First-principles data

crystal  symmetry  case  functional  remark  result
reaction Ti(CH3CH(CH2)CH3)CpCl2* → TiCpCl2* + CH3CH(CH2)CH3* on Al-terminated Al3Ti(110)  -  -  RPBE//rev-vdW-DF2  this method puts whole depositions too far uphill  reaction energy (each species adsorbed separately) -1.30 eV
aqueous cleavage of the Si-O bond of SiF2-O in the ring SiF2O(SiH2O)4 (a cluster model of SiO2) by HF  -  plus 3 explicit H2O, etchant conc. 1 M, proceeding associatively  ωB97M-V/SMD//B3LYP-D4  this method missed its lab check; the change with temperature is unreliable  Gibbs energy barrier at 80 °C (largest rise from the reactants or any minimum reached first) 52.4 kJ/mol; log10 of the Eyring rate per bond in s⁻¹ (80 °C, 1 mol/L of etchant) 5.1
α-quartz SiO2  P3_221  H–Hf complex (H(i)–Hf(Si)), total magnetization (μB): 1 for q = 0, 0 for q = -1, metastable minimum for q = 0  DD-r2SCAN  one charge is never the lowest (negative U)  transition level above valence band (0/-1) 5.82 eV; transition level below conduction band (0/-1) 4.76 eV
wurtzite AlN with 20.8% Sc on the cation sublattice  -  zero stress, single Al38Sc10N48 SQS, monodomain state  GGA-PBEsol  -  elastic constant C11 321 GPa; elastic constant C12 143 GPa; elastic constant C13 125 GPa; elastic constant C33 247 GPa; elastic constant C44 99 GPa
a-InGaZnO4 cooled at a rate of 3 × 10¹² K/s  -  O atom (bonded to 2 In and 1 Ga; 2.90 Å from the defect) at an O vacancy holding one H (charge +1; as H on metal; the missing O was bonded to 2 In and 1 Zn; nearest metals Zn at 2.1 Å, In at 2.1 Å, In at 2.1 Å, Ga at 3.0 Å and Zn at 3.5 Å)  r²SCAN  such values missed their lab check; a learned potential made the glass  quadrupole coupling C_Q of ¹⁷O 5.09 MHz; field-gradient asymmetry η 0.28
Rh monovacancy on the Si termination of MnP-type RhSi(011)  -  most stable termination, unreconstructed  r²SCAN  not checked against measurements; a lower path may exist  Vineyard attempt frequency (across [100]) 400 THz; magnitude of the saddle's imaginary frequency (across [100]) 2.6 THz
CdTe  -  H at an interstitial site, charge -1, C2v symmetry, local vibrational mode: the 2nd highest of 3  RPBE at r2SCAN's lattice  -  harmonic wavenumber (64-site cell, one k-point) 847 cm-1
Si(111), with one H on each top Si atom  -  etch step (*Si)GeHF2 → *SiH + GeF2(g) (GeF2 leaving), 1.15 nm² cell  transition-state theory on RPBE//r2SCAN+rVV10  r2SCAN+rVV10 missed its lab check on barriers  log10 of the rate constant of crossing the barrier in s⁻¹ (25 °C) -15.5; log10 of the rate constant of crossing the barrier in s⁻¹ (250 °C) -3.3; log10 of the rate constant of crossing the barrier in s⁻¹ (600 °C) 3.2